{"compound": "AlGaIn₂Te₆", "space_group": "P1", "method": "PET-MAD-S 1.6 (machine-learned potential)", "bulk modulus B0 [GPa]": 23}
{"compound": "F₂H₃", "space_group": "P1", "system": "under an applied pressure of 6 GPa", "method": "HSE06+BSE", "Eb (lowest direct exciton) [eV]": 2.098, "energy of the lowest optically active exciton [eV]": 8.798, "refractive index at λ = 589 nm from the Bethe–Salpeter equation": 1.435}
{"compound": "MoN₂Zr", "space_group": "Amm2", "method": "r²SCAN+D3(BJ)+SOC", "V/N [Å³ per atom]": 11.0}
{"compound": "Ba2Au3Pb", "space_group": "Pmm2", "method": "PET-MAD-S 1.6 (machine-learned potential)", "bulk modulus B0 [GPa]": 40}